DFT results

Within r2SCAN+rVV10, Hf2NbSe6 (C2/m) is found to have an electrons per atom (filled shells, Hf 5d) of 2.7, an electrons per atom (filled shells, Nb 4d) of 3.9, an electrons per atom (filled shells, Se 4p) of 4.4 and a band centre from the Fermi level (filled shells, Se 4p) of -3.23 eV.
Within r2SCAN, La2Pd4GeSb3 (P-4m2) is found to have an electrons per atom (filled shells, Sb 5p) of 3.4 and a band centre from the Fermi level (filled shells, Sb 5p) of -3.49 eV.
Er3Os4Ge13 (Pm-3n) was studied in r2SCAN, where its electrons per atom (filled shells, Er 5d) equals 2.1, its band centre from the Fermi level (filled shells, Er 5d) equals -3.24 eV, its electrons per atom (filled shells, Os 5d) equals 7.2, its band centre from the Fermi level (filled shells, Os 5d) equals -2.84 eV, its electrons per atom (filled shells, Ge 4s) equals 1.4 and its band centre from the Fermi level (filled shells, Ge 4s) equals -8.55 eV.
RbLiZn3O4 (Cm) was studied in r2SCAN, where its electrons per atom (filled shells, Rb 4p) equals 5.9, its band centre from the valence band top (filled shells, Rb 4p) equals -9.90 eV, its electrons per atom (filled shells, Zn 3d) equals 9.9, its band centre from the valence band top (filled shells, Zn 3d) equals -4.72 eV, its electrons per atom (filled shells, O 2p) equals 5.4 and its band centre from the valence band top (filled shells, O 2p) equals -2.27 eV.
Within r2SCAN, YScO2(O2) (Cm) is found to have an electrons per atom (filled shells, Y 4d) of 1.2, a band centre from the valence band top (filled shells, Y 4d) of -2.95 eV, an electrons per atom (filled shells, Sc 3d) of 1.1, a band centre from the valence band top (filled shells, Sc 3d) of -2.46 eV, an electrons per atom (filled shells, O 2p) of 4.7 and a band centre from the valence band top (filled shells, O 2p) of -2.57 eV.
C14H12ClN3OS (P-1) was studied in r2SCAN+rVV10, where its electrons per atom (filled shells, C 2p) equals 2.6, its band centre from the valence band top (filled shells, C 2p) equals -5.22 eV, its electrons per atom (filled shells, H 1s) equals 0.6, its band centre from the valence band top (filled shells, H 1s) equals -6.09 eV, its electrons per atom (filled shells, O 2p) equals 4.6 and its band centre from the valence band top (filled shells, O 2p) equals -3.61 eV.
Within r2SCAN, La2Pd4ZnP3 (P-4m2) is found to have an electrons per atom (filled shells, Zn 3d) of 10, a band centre from the Fermi level (filled shells, Zn 3d) of -7.75 eV, an electrons per atom (filled shells, P 3p) of 3.7 and a band centre from the Fermi level (filled shells, P 3p) of -3.90 eV.
Within r2SCAN+rVV10, C11H12Cl2N2S2 (Fdd2) is found to have an electrons per atom (filled shells, C 2p) of 2.8, a band centre from the valence band top (filled shells, C 2p) of -5.35 eV, an electrons per atom (filled shells, H 1s) of 0.6, a band centre from the valence band top (filled shells, H 1s) of -6.37 eV, an electrons per atom (filled shells, N 2p) of 3.4 and a band centre from the valence band top (filled shells, N 2p) of -6.85 eV.
KN2SO2F5 (P21/m) was studied in r2SCAN+rVV10, where its electrons per atom (filled shells, O 2p) equals 4.5, its band centre from the valence band top (filled shells, O 2p) equals -2.54 eV, its electrons per atom (filled shells, F 2p) equals 5.3 and its band centre from the valence band top (filled shells, F 2p) equals -5.18 eV.
Within r2SCAN+U, CeZr2F11 (Ibam) is found to have an electrons per atom (filled shells, Ce 5d) of 0.8, a band centre from the valence band top (filled shells, Ce 5d) of -6.41 eV, an electrons per atom (filled shells, Ce 4f) of 1.1, a band centre from the valence band top (filled shells, Ce 4f) of -0.24 eV, an electrons per atom (filled shells, Zr 4d) of 1.4 and a band centre from the valence band top (filled shells, Zr 4d) of -6.97 eV.
Fe2PtCl8 (C2/m) was studied in r2SCAN+U+rVV10, where its electrons per atom (filled shells, Fe 3d) equals 5.9, its band centre from the valence band top (filled shells, Fe 3d) equals -5.79 eV, its electrons per atom (filled shells, Pt 5d) equals 8.6, its band centre from the valence band top (filled shells, Pt 5d) equals -1.62 eV, its electrons per atom (filled shells, Cl 3p) equals 5.4 and its band centre from the valence band top (filled shells, Cl 3p) equals -2.35 eV.
C4H14I6N2Pb (P21/c) was studied in r2SCAN+rVV10, where its electrons per atom (filled shells, N 2p) equals 3.7, its band centre from the valence band top (filled shells, N 2p) equals -8.65 eV, its electrons per atom (filled shells, H 1s) equals 0.6, its band centre from the valence band top (filled shells, H 1s) equals -6.79 eV, its electrons per atom (filled shells, Pb 6s) equals 2.0 and its band centre from the valence band top (filled shells, Pb 6s) equals -6.99 eV.
La6Ge2PTe3 (C2/m) was studied in r2SCAN+rVV10, where its electrons per atom (filled shells, La 5d) equals 2.0, its electrons per atom (filled shells, La 4f) equals 0.2, its band centre from the Fermi level (filled shells, La 4f) equals -1.86 eV, its electrons per atom (filled shells, Ge 4s) equals 1.4, its band centre from the Fermi level (filled shells, Ge 4s) equals -7.52 eV and its electrons per atom (filled shells, Ge 4p) equals 3.1.
TiV3B4 (Pmm2) was studied in r2SCAN, where its electrons per atom (filled shells, Ti 3d) equals 2.9, its band centre from the Fermi level (filled shells, Ti 3d) equals -2.13 eV, its electrons per atom (filled shells, V 3d) equals 3.9, its band centre from the Fermi level (filled shells, V 3d) equals -2.13 eV, its electrons per atom (filled shells, B 2p) equals 2.6 and its band centre from the Fermi level (filled shells, B 2p) equals -4.09 eV.
LaTaNbRu2 (I-4m2) was studied in r2SCAN, where its electrons per atom (filled shells, Nb 4d) equals 4.1, its band centre from the Fermi level (filled shells, Nb 4d) equals -2.37 eV, its electrons per atom (filled shells, Ru 4d) equals 7.3 and its band centre from the Fermi level (filled shells, Ru 4d) equals -2.63 eV.
Within r2SCAN, Ba2AgIn3Ge4 (P-4m2) is found to have an electrons per atom (filled shells, In 5p) of 2.1, a band centre from the Fermi level (filled shells, In 5p) of -4.20 eV, an electrons per atom (filled shells, Ge 4s) of 1.5, a band centre from the Fermi level (filled shells, Ge 4s) of -8.40 eV, an electrons per atom (filled shells, Ge 4p) of 3.1 and a band centre from the Fermi level (filled shells, Ge 4p) of -2.81 eV.
Within r2SCAN+rVV10, C6H9N3O5S (Cc) is found to have an electrons per atom (filled shells, N 2p) of 3.4, a band centre from the valence band top (filled shells, N 2p) of -6.27 eV, an electrons per atom (filled shells, S 3p) of 1.6 and a band centre from the valence band top (filled shells, S 3p) of -7.07 eV.
La2Ni4AuSi3 (P-4m2) was studied in r2SCAN, where its electrons per atom (filled shells, La 5d) equals 2.3, its band centre from the Fermi level (filled shells, La 5d) equals -2.93 eV, its electrons per atom (filled shells, La 4f) equals 0.2, its band centre from the Fermi level (filled shells, La 4f) equals -2.00 eV, its electrons per atom (filled shells, Ni 3d) equals 8.9 and its band centre from the Fermi level (filled shells, Ni 3d) equals -1.96 eV.
Hf2MnCoIr2Al2 (P-4m2) was studied in r2SCAN, where its electrons per atom (filled shells, Ir 5d) equals 8.0, its band centre from the Fermi level (filled shells, Ir 5d) equals -3.49 eV, its electrons per atom (filled shells, Al 3p) equals 2.5 and its band centre from the Fermi level (filled shells, Al 3p) equals -3.71 eV.
BiInSn2S5 (Cmc21) was studied in r2SCAN+rVV10, where its electrons per atom (filled shells, Bi 6s) equals 2.0, its band centre from the valence band top (filled shells, Bi 6s) equals -10.13 eV, its electrons per atom (filled shells, Bi 6p) equals 2.2, its electrons per atom (filled shells, In 5s) equals 1.0, its band centre from the valence band top (filled shells, In 5s) equals -6.81 eV and its electrons per atom (filled shells, In 5p) equals 1.6.
C8H12F6N4O6S2Zn (P-1) was studied in r2SCAN+rVV10, where its electrons per atom (filled shells, F 2p) equals 5.1 and its band centre from the valence band top (filled shells, F 2p) equals -6.32 eV.
Within r2SCAN+rVV10, NaEu(C2O4)(SO3)·3H2O (P-1) is found to have an electrons per atom (filled shells, Eu 5d) of 1.1, a band centre from the valence band top (filled shells, Eu 5d) of -4.41 eV, an electrons per atom (filled shells, Eu 4f) of 6.2, a band centre from the valence band top (filled shells, Eu 4f) of -1.21 eV, an electrons per atom (filled shells, H 1s) of 0.4 and a band centre from the valence band top (filled shells, H 1s) of -7.33 eV.
Within r2SCAN, Tl2HfSi2O7 (P21/m) is found to have an electrons per atom (filled shells, Si 3p) of 0.9, a band centre from the valence band top (filled shells, Si 3p) of -4.46 eV, an electrons per atom (filled shells, O 2p) of 5.1 and a band centre from the valence band top (filled shells, O 2p) of -2.53 eV.
Within r2SCAN, Sr2SiO3Cl2 (I4/m) is found to have an electrons per atom (filled shells, Si 3p) of 0.9, a band centre from the valence band top (filled shells, Si 3p) of -4.00 eV, an electrons per atom (filled shells, O 2p) of 5.2, a band centre from the valence band top (filled shells, O 2p) of -2.05 eV, an electrons per atom (filled shells, Cl 3p) of 5.8 and a band centre from the valence band top (filled shells, Cl 3p) of -1.05 eV.